First-principles data

We ran DFT-r2SCAN on MgNb₄Se₈ [F-43m] and found that its density is 5.79 g/cm³, its energy above competing phases is 65 meV/atom and its cohesive energy is 4.71 eV/atom.